Simulation summary

We ran PBEsol on the (112̄0) surface of Ni₂AsSb in P6̄m2, No. 187 (7.5 Å film) and found that its work function is 4.80 eV.
When a free-standing 2D crystal of NiSb₂Te₄ in R3̄m, No. 166 (1 layer) is calculated with rev-vdW-DF2, the work function is 4.46 eV.
When Ba_K in KNiPS₄ in P4₂/mnm, No. 136 (1 in 4) is calculated with PBEsol (remark: doubtful: the moment doesn't fit the electron count, so bands are partly filled on this k-mesh), the net spin moment of the cell is 0.778 μB and the largest spin moment on one atom is 0.177 μB.
We ran PBE+D3(BJ) on the (0001) surface of rhombohedral Bi (7.8 Å film) and found that its work function is 4.15 eV. Experiment gives Bi (rhombohedral, R-3m) a work function of 4.34 eV.
We ran LDA on the (101̄0) surface of ZrHfC₂ in R3̄m, No. 166 (3.8 Å film) and found that its ionization potential is 3.87 eV.
We ran PBE0@PBE on Ga_In⁰ (site 4 of 4) in In₄Ga₂P₃As₃ in Cm, No. 8 (36-atom cell) and found that its computed widest gap near the Fermi level is 1.649 eV and its computed gap between filled and empty levels is 1.649 eV.
When the (11-20) surface of TiIn in P-6m2 (9.3 Å film) is calculated with PET-OMat-S (machine-learned potential), the surface energy is 0.96 J/m².
We ran BLYP on the (110) surface of YScN2 in P4/mmm (11.8 Å film) and found that its ionization potential is 2.99 eV.